clean (001) surface of C54-TiSi2, aniline adsorbed, surface cell area 1.57 nm² by r²SCAN+rVV10 (remark: includes a rearrangement of the surface; the slab has a lower form) -> shortest N–Ti distance between the molecule and the surface (N in the molecule, Ti in the surface) 2.30 Å, Bader charge of the adsorbate -0.03 e